Calculated properties

According to DFT (PBEsol), Cd2Pd in I4/mmm, no. 139 has an electronic DOS in a window of about ±0.2 eV centered on the Fermi energy of 0.366 states/eV per atom and a Fermi velocity averaged over the Fermi surface of 9.495 10⁵ m/s.